{"compound": "cubic SiC", "space_group": "F4̄3m", "system": "interstitial H at the intrinsic stacking fault on (111), charge state +1, relative to its most stable bulk site on the lower-energy side of the polar fault", "method": "PBEsol on rescaled r²SCAN geometries (VASP)", "remark": "not checked against measurements; uncertain by about 0.01 eV from the potential step across the fault", "site energy E_site for a position adjacent to 1 C and offset 2.1 Å from the middle of the fault toward the cation-polar face [eV]": 0.031, "site energy E_site for a position adjacent to 1 C and offset 4.0 Å from the middle of the fault toward the cation-polar face [eV]": 0.002}